Q: What does LAK + Boltzmann transport with a constant mean free path give for tetragonal Ge3Nb5 (crystal structure from r2SCAN) (remark: the same calculation in r2SCAN missed its lab check)?
A: The ordinary RH at 295 K (H ∥ a, low-field limit, negative if electron-like) is -4.01 ×10⁻¹⁰ m³/C, the low-field ordinary Hall coefficient RH at 295 K for B ∥ c is -1.04 ×10⁻¹⁰ m³/C and the direction-averaged ordinary low-field Hall coefficient RH at 295 K (negative for electrons) is -3.02 ×10⁻¹⁰ m³/C.

Task: estimate the rev-vdW-DF2//r2SCAN+rVV10 result for the reaction [C6H6N]* + CoCp2 → C5H5* + [C6H6N]Co(C5H5) (CoCp2 = bis(cyclopentadienyl)cobalt) at a full inhibitor layer of aniline (bound by aniline → C6H6N* + ½ H2; 5.4 per nm²), less one molecule per cell, on Cu (111), bare (1.48 nm² of surface per supercell) (remark: not checked against measurements; a lower path may exist; an inhibitor lifts off the surface, over an unknown barrier; from a constrained structure, not a true saddle).
Answer: apparent activation energy relative to the separated reactants 3.57 eV and activation barrier relative to the adsorbed state 4.34 eV

Task: estimate the ωB97M-V/SMD//B3LYP-D4 result for the aqueous cleavage of the Si-O bond of SiF3-OSi(OH)3 (a cluster model of SiO2) by acid hydrolysis with H3O⁺ (3 further explicit waters, etchant at 1 mol/L, associative path) (remark: this method missed its lab check; probably too high, as the hydronium must stay beside the bond).
Answer: electronic part (gas phase) of the Gibbs activation barrier at 25 °C 37.8 kJ mol⁻¹, implicit solvation contribution to the free energy barrier at 25 °C -44.7 kJ mol⁻¹, ZPE part of the Gibbs barrier (25 °C) 8.5 kJ mol⁻¹, thermal contribution to the activation enthalpy (excluding zero-point energy) at 25 °C -9.3 kJ mol⁻¹ and ΔG‡ − ΔH‡ at 25 °C (entropic term, −TΔS‡) 75.4 kJ mol⁻¹

Q: What does DFT-PBEsol give for wurtzite Al0.75Sc0.25N with Y on 12.5% of the cation sites (stress-free, one quasi-random Al30Sc12Y6N48 cell, single domain) (remark: not checked against measurements)?
A: The e33 is 2.75 C/m², the e31 is -0.79 C/m², the e15 is -0.28 C/m² and the e31,eff of a substrate-clamped thin film is -2.69 C/m².

Task: estimate the optB88-vdW//rev-vdW-DF2 result for CH2NH* dissociation to CHNH* + H* at the (111) surface of platinum (remark: the same calculation in rev-vdW-DF2 missed its lab check).
Answer: activation barrier relative to the adsorbed reactant 0.74 eV and transition-state energy relative to the gas-phase reactant -0.72 eV

Q: What does RPBE on rescaled rev-vdW-DF2 geometries give for subsurface interstitial O under the Al-terminated RuAl(100) surface (1.4 O atoms/nm², most stable site up to 2.15 Å deep) (remark: the same calculation in rev-vdW-DF2 missed its lab check on pure metals)?
A: The ΔE_abs of O vs. gas-phase H2O − H2 (negative = exothermic) is 3.04 eV and the energy relative to the O adatom is 3.91 eV.

Q: What does optB88-vdW//r2SCAN+rVV10 give for tris(acetylacetonato)ruthenium adsorbed on a full inhibitor layer of (dimethylamino)trimethylsilane (bound by SiMe3(NMe2) + H* → SiC3H9* + C2H7N; 2.8 per nm²) on amorphous SiO2 surface bearing 4.1 OH groups per nm² (1.45 nm² of surface per supercell) (remark: not checked against measurements; crowded by its periodic images; one patch of a glass that a learned potential made; the slab has a lower form)?
A: The molecular E_ads, negative for exothermic adsorption is -1.24 eV.

Q: What does DFT (r2SCAN) give for interstitial N at the coincidence interface of B20 CoSi(001) with Ta-terminated WC-type TaN(0001) (one solute atom per 1.54 nm², matched at 8:21 surface cells, rotated by 0°, TaN strained by -0.5% and -1.5%) (remark: not checked against measurements; an idealized interface, with no sites tried inside the TaN; the host has moments that may be an artifact; the interface was relaxed in a higher electronic state; the conductor would break within itself first)?
A: The free-surface segregation energy (interstitial, bulk CoSi reference, solute on the CoSi fracture face, negative = binding) is -3.18 eV.

Task: estimate the HSE06-D3(BJ)//r2SCAN+rVV10 result for the reaction H2(g) + CH3* → H* + CH4(g) (exchange with a surface group; the molecule's H atom bonds to the surface group's C atom, and the rest of the molecule stays on the surface) at a surface Ga atom at the trench's edge on otherwise clean GaAs(001)-β2(2×4) (a neighbouring As bears H, 2.55 nm² cell) (remark: not checked against measurements).
Answer: precursor-state adsorption energy before reaction (negative = bound) -0.12 eV, net reaction energy including product desorption, from separated reactants to separated products -0.27 eV, reaction energy to the adsorbed product state, referenced to the separated reactants, before desorption -0.53 eV and energy of desorption of the gaseous product 0.26 eV

Task: estimate the transition-state theory on optB88-vdW//r2SCAN+rVV10 (no better than guessing on published processes) result for the initial uptake of RuO4 after the inhibitor (dimethylamino)trimethylsilane (100 Pa; a full layer wherever it stays) on clean Ru(0001) vs. methylated amorphous SiO2 as a proxy for SiOCH, with Si-CH3 and OH densities of 2.8 and 1.4 nm⁻² (precursor supplied at 10 Pa) (remark: r2SCAN+rVV10 missed its lab check on sticking probabilities; first steps on ideal surfaces, not a film's selectivity; one patch of a glass that a learned potential made; the slab may have a lower form; this approach missed its lab check on selectivity; uptake on Ru(0001) may be too high; uptake on SiOCH is rough).
Answer: log10 of the ratio of the uptake rate on Ru(0001) to that on SiOCH at 150 °C 11.8 and log10 of the ratio of the uptake rate on Ru(0001) to that on SiOCH at 250 °C 11.1

Q: What does ωB97M-V//ωB97X-D3(BJ) give for the gas-phase dissociative ionization e⁻ + SnO2 → SnO + O⁺ + 2 e⁻ (remark: not checked against measurements)?
A: The thermochemical threshold Eth(0 K) is 16.07 eV.

Q: What does PBE0-D3(BJ) give for the gas-phase reaction RuCpMe(CO)2 → RuCp(CO)2 + Me (remark: not checked against measurements)?
A: The DH_298 (bond dissociation enthalpy) is 225.6 kJ mol⁻¹ and the entropy of reaction at 298 K and 1 bar is 165 J/(mol K).

Task: estimate the r2SCAN-D4//ωB97X-D3(BJ) result for the CF3CFCF2CF3 + F⁺ + 2e⁻ channel in the electron ionization of gas-phase C4F10 (parent molecule: decafluorobutane).
Answer: thermochemical threshold Eth(0 K) 22.27 eV

Task: estimate the DFT (r2SCAN) result for a free-standing 1.15 nm thick (111) film of Al [Fm-3m] (5 atomic layers, with 7.3 Cl atoms/nm² adsorbed in an ordered layer on the top face, 300 K, current along [1-21]) (remark: not checked against measurements; the adsorbed atoms are so close that they probably repel and overlap).
Answer: ballistic electrical conductance per unit transverse length 13.5 G₀/nm, G_ballistic/A 0.909 ×10¹⁵ S/m², ballistic conductance per area normalized to the bulk value 0.638, relative conductivity σ/σ_bulk (constant-τ approximation, same τ for both) 0.393 and ballistic conductance relative to the clean film along the same crystal direction 0.635

Q: What does ωB97M-V without VV10//ωB97X-D3(BJ) give for gaseous AlEtCl (name: chloro(ethyl)aluminium)?
A: The molecular dipole moment is 2.12 D.

Q: What does transition-state theory on r2SCAN-D4//PBE0-D3(BJ) give for the gas-phase reaction Ga(NiPr2)3 → Ga(NHiPr)(NiPr2)2 + propene (remark: not checked against measurements)?
A: The log10 of the high-pressure-limit unimolecular rate constant k∞ in s⁻¹ at 200 °C is -15.1, the log10 of the high-pressure-limit unimolecular rate constant k∞ in s⁻¹ at 300 °C is -10.2 and the log10 of the high-pressure-limit unimolecular rate constant k∞ in s⁻¹ at 400 °C is -6.6.

Task: estimate the ωB97M-V/SMD//B3LYP-D4 result for the aqueous cleavage of the Si-H bond of Si(OH)-H on an edge of a ten-atom cage cut from silicon and capped with H, as on a (100) face (a cluster model of silicon) by water (3 additional explicit water molecules, pure water, associative mechanism) (remark: this method missed its lab check).
Answer: electronic part (gas phase) of the Gibbs activation barrier at 25 °C 80.9 kJ mol⁻¹, implicit solvation contribution to the free energy barrier at 25 °C -20.4 kJ mol⁻¹, ZPE part of the Gibbs barrier (25 °C) -3.9 kJ mol⁻¹, thermal contribution to the activation enthalpy (excluding zero-point energy) at 25 °C -3.2 kJ mol⁻¹ and ΔG‡ − ΔH‡ at 25 °C (entropic term, −TΔS‡) 53.3 kJ mol⁻¹

Task: estimate the ωB97X-D3(BJ) result for gaseous AlHF2⁻ (doublet, anion of: difluorohydridoaluminium).
Answer: vibrational wavenumber in the harmonic approximation (mode 1 out of 6, lowest first) 243 cm^-1, vibrational wavenumber in the harmonic approximation (mode 2 out of 6, lowest first) 592 cm^-1, vibrational wavenumber in the harmonic approximation (mode 3 out of 6, lowest first) 605 cm^-1, vibrational wavenumber in the harmonic approximation (mode 4 out of 6, lowest first) 652 cm^-1, vibrational wavenumber in the harmonic approximation (mode 5 out of 6, lowest first) 727 cm^-1 and vibrational wavenumber in the harmonic approximation (mode 6 out of 6, lowest first) 1675 cm^-1

Task: estimate the DLPNO-CCSD(T)/CBS//B3LYP-D4 plus ωB97M-V/SMD solvation result for the aqueous cleavage of the Ge-Si bond of GeF3-SiH3 (a cluster model of SiGe) by OH⁻ (3 further explicit waters, etchant at 1 mol/L, associative path) (remark: this method missed its lab check; no saddle was found, so a constrained structure stands in for it; in ωB97M-V/SMD it lies below a neighboring minimum, so is no barrier from that side).
Answer: Gibbs free energy of the first transition state (Ge-O bond formation and H transfer) relative to the separated reactants at 25 °C 34.1 kJ mol⁻¹

Q: What does HSE06 ΔSCF on r2SCAN+rVV10 geometries give for a surface Hf atom (bonded to 6 O, and to Cl of the adsorbate; 1.6 Å below the adsorbate-free surface's top heavy atom; one of 3 alike) beside reacted SiCl4 (split into Cl3Si (on Hf and O) and Cl (on Hf)) on hydroxylated monoclinic HfO2(-111), with 2.3 terminal OH and 2.3 bridging OH per nm² (coverage 0.76 per nm²) (remark: its lab check passed, but had no case like this; its calibration, in a metal, may not carry over; other products may be lower; less sure for a transition metal in a compound)?
A: The EB(Hf 4f7/2) (adsorbate-free surface E_vac = 0, calibrated to one experimental line) is 21.66 eV.

Q: What does DFT (r2SCAN) give for the Frank partial of interstitial type in GaSb [F-43m, No. 216] (1/3⟨111⟩ partial dislocation, line along ⟨110⟩, fault in the (111) plane, core configuration of lowest energy found, periodic dipoles with 22 Å between cores) (remark: not checked against measurements; the cell has little or no gap, so it may not be converged)?
A: The average dislocation core energy of the Ga-core and Sb-core dislocations, core cutoff radius b is 0.632 eV/Å and the average line energy of the Ga- and Sb-terminated dislocation cores, sum of core, elastic strain and fault terms is 0.836 eV/Å.

Task: estimate the ωB97M-V/SMD//B3LYP-D4 result for the aqueous cleavage of the Si-O bond of Si(OH)2-O in the ring Si(OH)2O(SiH2O) (a cluster model of strained SiO2) by H3PO4 (3 further explicit waters, etchant at 1 mol/L, associative path) (remark: this method missed its lab check; in ωB97M-V/SMD it lies below a neighboring minimum, so is no barrier from that side; a structure keeps a stray imaginary mode).
Answer: relative Gibbs energy of TS2 (hydrogen transfer, 25 °C, separated reactants as zero) 9.0 kJ mol⁻¹

Q: What does scalar-relativistic r2SCAN give for an isolated pair of neutral Li and Be atoms (lowest electronic state found, spin-unrestricted)?
A: The number of spin-up minus spin-down electrons with the atoms 1.2 Å apart is 3, the number of spin-up minus spin-down electrons with the atoms 1.3 Å apart is 1, the number of spin-up minus spin-down electrons with the atoms 1.4 Å apart is 1, the number of spin-up minus spin-down electrons with the atoms 1.5 Å apart is 1, the number of spin-up minus spin-down electrons with the atoms 1.6 Å apart is 1 and the number of spin-up minus spin-down electrons with the atoms 1.8 Å apart is 1.

Task: estimate the RPBE//rev-vdW-DF2 result for the transformation of surface-bound Mo(NH)I2 into surface-bound Mo(HI)NI on the Mo/N-terminated (001) facet of β-phase Mo2N (remark: the program warned about an electronic state; only an estimate, as no saddle converged; a reactant or product has no intact minimum).
Answer: activation barrier relative to the adsorbed reactant 2.53 eV

Task: estimate the r2SCAN ΔSCF on HSE06 geometries result for a Ge atom (bonded to 4 Si at 2.38 to 2.40 Å; 8.5 Å into the Si0.75Ge0.25 from the interface) in a stack of SiO2-capped Si0.75Ge0.25(110) pseudomorphically strained to silicon (remark: atoms' shifts narrowly missed their lab check; one small model of the interface).
Answer: Ge 2p CLS vs. mean BE inside Si0.75Ge0.25 0.00 eV

Task: estimate the HSE06-D3//r2SCAN+rVV10 result for atomic N adsorbed on bare anatase TiO2(101) (θ = 0.86 nm⁻²) (remark: not checked against measurements).
Answer: adsorption energy (negative if bound) -1.68 eV and adsorption energy per half N2 molecule consumed, free N2 as reference 3.23 eV

Q: What does r2SCAN on HSE06 geometries give for the indium-carbon pair (In(Si)–C(i)) in diamond cubic Si (charge 0, spin 1/2, about Cs symmetry, nucleus: Si with 1 C at 1.81 Å and 3 Si at 2.33 to 2.39 Å, 1.81 Å from the atom with the most spin) (remark: sensitive to the k-mesh; rough, as it's sensitive to the k-mesh; the isotropic part lacks core polarization)?
A: The isotropic part of the ²⁹Si hyperfine tensor is 25.6 MHz and the ²⁹Si anisotropic hyperfine parameter b (with A∥ = a + 2b) is 1.31 MHz.

Task: estimate the HSE06 (partly with r2SCAN force constants) + T-matrix and Boltzmann transport result for a substitutional hafnium impurity at the gallium site in hexagonal GaN (charge +1, defect conc. 1E20 cm-3, w/o free-carrier scattering) (remark: the same calculation in r2SCAN missed its lab check on dopants that give free carriers; from a small supercell, whose images affect the defect strongly).
Answer: mean rate of pure mass-difference scattering of phonons by defects at 1 THz 0.12 ns⁻¹, mean rate of pure mass-difference scattering of phonons by defects at 1.5 THz 0.73 ns⁻¹, mean rate of pure mass-difference scattering of phonons by defects at 2 THz 3.2 ns⁻¹, mean rate of pure mass-difference scattering of phonons by defects at 3 THz 56 ns⁻¹, mean rate of pure mass-difference scattering of phonons by defects at 4 THz 93 ns⁻¹ and mean rate of pure mass-difference scattering of phonons by defects at 6 THz 33 ns⁻¹

Q: What does DFT (r2SCAN) give for an O atom (bonded to 2 Ga and 1 Zn; 3.40 Å from the defect) at interstitial H (charge -1; as H on metal; nearest metals Ga at 1.6 Å, Zn at 2.5 Å, Zn at 2.8 Å, Ga at 3.1 Å and Ga at 3.2 Å) in amorphous InGaZnO4 (cooled at 270 K/ps) (remark: not checked against measurements; a learned potential made the glass; usually not the lowest form at this charge; without the cell's charged background, about 0.2 eV higher per unit of positive charge; with the core hole its sign may differ)?
A: The O 1s binding energy shift in the initial-state approximation, relative to the O mean in the pristine film is 0.45 eV and the initial-state O 1s core-level binding energy shift relative to the same atom in the defect-free structure is 0.01 eV.

Q: What does CCSD(T)//ωB97X-D3(BJ) give for the gas-phase bond fission of WSCl3 yielding WCl3 + S (remark: not checked against measurements; some of this molecule's thresholds have a large triples correction)?
A: The D_0 is 4.95 eV.

Q: What does B2GP-PLYP-D3(BJ)//ωB97X-D3(BJ) give for the gas-phase dissociative electron attachment e⁻ + GaMe2(NH2) → GaMe(NH2)⁻ + CH3 (remark: not checked against measurements)?
A: The thermochemical threshold Eth(0 K) is 2.12 eV.

Task: estimate the DFT-PBEsol result for off-center O on Re's site in AlRe2 [I4/mmm, No. 139] (remark: not checked against measurements).
Answer: formation energy relative to the most stable O site in the extreme Re-rich limit, where a native defect has zero formation energy 1.59 eV, formation energy relative to the most stable O site in the extreme Al-rich limit, where a native defect has zero formation energy 0.67 eV and formation energy relative to the most stable O site, at the midpoint of the chemical potential range 1.13 eV